With PBEsol, we obtain for CsGa₆ (space group Pm-3m) a bulk modulus K of 34 GPa.
Calculations on Cu₂SiSe₄ (space group I-42m) ((110)-plane biaxial strain: +2.4%, cell clamped out of plane) with HSE06 yield a DOS within ~0.2 eV of EF of 0.676 states/eV per atom.